crystal	symmetry	functional	electronic density of states near the Fermi level (within about 0.4 eV) [states/eV per atom]	enthalpy of mixing ΔH_mix from the P-4m2 end members Sr2NiPt3Si4 and Sr2NiPt3Ge4 [meV/atom]
Sr4Ni2Pt6Si3Ge5	Fmm2, No. 42	GGA-PBEsol	0.522	0.826